| Formula | Symmetry | System | Method | Remark | Result |
|---|---|---|---|---|---|
| GaN | - | Mo migration by the interstitial mechanism, wurtzite, charge +2, unpaired electrons: 2 | HSE06 hybrid DFT | this method missed its lab check | hopping barrier within the (0 0 1) plane 1.47 eV |
| magnesium oxide | Fm3̄m, no. 225 | Snᵢ diffusion, rock-salt, q = +2 | r2SCAN meta-GGA | - | 3D migration energy barrier E_m 1.74 eV |